DFT results

Formula; Case; Theory; Remark; Shortest bond length Ni-Si [Å]; Longest bond length Ni-Si [Å]; Bond length Ni-Cl (to the adsorbate) [Å]
pristine (010) facet of Pnma NiSi (smallest lattice constant b); "surface Ni atom (bonded to 4 Si, and to Cl of the adsorbate; 0.2 Å above the adsorbate-free surface's top heavy atom; one of 2 alike) beside reacted MoOCl4 (split into Cl3MoO (on Ni and Si) and Cl (on Si)), 0.89 nm⁻² coverage"; r²SCAN+rVV10; "the thin slab distorts; the surface is metastable, as it has a lower form; other products may be lower"; 2.24; 2.37; 2.29